At the r²SCAN+rVV10 level, C8H12CdN6O4S2 [P21/c] shows a minimum oxygen–hydrogen bond distance d_min of 0.98 angstrom, a minimum nitrogen–hydrogen bond distance d_min of 1.01 angstrom, a minimum carbon–nitrogen bond distance d_min of 1.16 angstrom, a nearest-neighbour spacing d(C–C) of 1.40 angstrom, a minimum carbon–sulfur bond distance d_min of 1.73 angstrom and a minimum cadmium–nitrogen bond distance d_min of 2.32 angstrom.
According to r²SCAN+rVV10, orthorhombic Cs2PdBr2F2 [Pmm2] has a minimum palladium–fluorine bond distance d_min of 2.03 angstrom, a minimum palladium–bromine bond distance d_min of 2.40 angstrom and a minimum cesium–fluorine bond distance d_min of 3.01 angstrom.
At the r²SCAN+rVV10 level, C5H15NO6P2 [P-1] shows a minimum hydrogen–oxygen bond distance d_min of 1.01 angstrom, a minimum hydrogen–nitrogen bond distance d_min of 1.05 angstrom, a minimum carbon–hydrogen bond distance d_min of 1.09 angstrom and a minimum phosphorus–oxygen bond distance d_min of 1.49 angstrom.
At the r2SCAN level, Sr2HfPd3Sb4 [P-4m2] shows a minimum palladium–antimony bond distance d_min of 2.69 angstrom, a minimum hafnium–antimony bond distance d_min of 2.82 angstrom and a minimum strontium–palladium bond distance d_min of 3.46 angstrom.
At the r2SCAN level, monoclinic Rh2TiS4 [C2/m] shows a minimum rhodium–sulfur bond distance d_min of 2.34 angstrom and a minimum titanium–sulfur bond distance d_min of 2.46 angstrom.
At the r2SCAN level, monoclinic MgPd8P2 [C2/m] shows a minimum palladium–phosphorus bond distance d_min of 2.32 angstrom and a minimum magnesium–palladium bond distance d_min of 2.66 angstrom.
According to r2SCAN, Ni2RhPt [P4/mmm] has a minimum nickel–rhodium bond distance d_min of 2.58 angstrom and a minimum nickel–platinum bond distance d_min of 2.63 angstrom.
At the r2SCAN level, NaMg2AlS4 [I-42m] shows a minimum aluminum–sulfur bond distance d_min of 2.25 angstrom, a minimum magnesium–sulfur bond distance d_min of 2.47 angstrom and a minimum sodium–sulfur bond distance d_min of 2.71 angstrom.
At the r2SCAN level, CoZn3 [P63/mmc] shows a nearest-neighbour spacing d(Zn–Zn) of 2.58 angstrom and a minimum cobalt–zinc bond distance d_min of 2.60 angstrom.
At the r2SCAN level, Li6Be3(BO3)4 [P-1] shows a minimum boron–oxygen bond distance d_min of 1.37 angstrom, a minimum beryllium–oxygen bond distance d_min of 1.61 angstrom and a minimum lithium–oxygen bond distance d_min of 1.88 angstrom.
According to r²SCAN+rVV10, C16H16BrNO4 [Cc] has a minimum hydrogen–nitrogen bond distance d_min of 1.02 angstrom, a minimum carbon–hydrogen bond distance d_min of 1.08 angstrom, a minimum carbon–oxygen bond distance d_min of 1.24 angstrom, a nearest-neighbour spacing d(C–C) of 1.39 angstrom and a minimum carbon–bromine bond distance d_min of 1.90 angstrom.
At the r2SCAN level, hexagonal Hf3Zr7Ga3Sb3 [P-62m] shows a nearest-neighbour spacing d(Zr–Zr) of 2.76 angstrom, a minimum zirconium–gallium bond distance d_min of 2.82 angstrom and a minimum hafnium–antimony bond distance d_min of 2.86 angstrom.
According to r²SCAN+rVV10, monoclinic Rb2KGdI6 [C2] has a minimum gadolinium–iodine bond distance d_min of 3.06 angstrom, a minimum potassium–iodine bond distance d_min of 3.45 angstrom and a minimum rubidium–iodine bond distance d_min of 3.56 angstrom.
At the r2SCAN level, monoclinic Sr4CuRh2O9 [C2] shows a minimum rhodium–oxygen bond distance d_min of 1.89 angstrom, a minimum copper–oxygen bond distance d_min of 1.92 angstrom and a minimum strontium–oxygen bond distance d_min of 2.43 angstrom.
According to r2SCAN, BaPdPt2Ga4 [R-3m] has a minimum platinum–gallium bond distance d_min of 2.60 angstrom, a minimum palladium–gallium bond distance d_min of 2.64 angstrom and a minimum barium–gallium bond distance d_min of 3.34 angstrom.
According to r2SCAN, rhombohedral Rb10Au4S [R-3m] has a minimum rubidium–sulfur bond distance d_min of 3.32 angstrom and a minimum rubidium–gold bond distance d_min of 3.53 angstrom.